| Compound | Case | Functional | Remark | Shortest Ni-Al distance [Å] | Shortest Ni-Ru distance [Å] | Expansion normal to the boundary, relative to the clean one [Å] |
|---|---|---|---|---|---|---|
| nickel replacing ruthenium at a Σ5 (210)[001] symmetrical tilt boundary in CsCl-structured RuAl | number of solute atoms per unit GB area = 0.84 nm⁻² | DFT (r2SCAN) | the solute's site lies off the boundary plane | 2.42 | 2.77 | -0.01 |